Calculated properties

ωB97M-V/SMD//B3LYP-D4 run on the aqueous cleavage of the Si-Cl bond of Si(SiH3)3-Cl (a cluster model of silicon after a halogen's etch) by F⁻, 1 further explicit water, etchant at 1 mol/L, associative path (remark: this method missed its lab check; no saddle was found, so a constrained structure stands in for it; with so few waters the separated reactants lie too high, so the etchant seems too reactive) finished: electronic energy change from the separated reactants to the first transition state (forming the Si-F bond) = -17.9 kJ mol⁻¹, electronic energy change from the isolated reactants to transition state 2 (Si-Cl bond dissociation) = -63.3 kJ mol⁻¹
ωB97M-V/SMD//B3LYP-D4 run on OH⁻-induced Ge–Ge cleavage of Ge(GeH₃)F₂-GeH₃ in water (cluster model for Ge), 3 additional explicit H₂O, etchant at 1 mol L⁻¹, associative reaction path (remark: this method missed its lab check; no saddle was found, so a constrained structure stands in for it) finished: electronic energy change from the separated reactants to the first transition state (forming the Ge-O bond) = -29.7 kJ mol⁻¹, electronic energy of TS2 (Ge–Ge bond cleavage) relative to separated reactants = -14.2 kJ mol⁻¹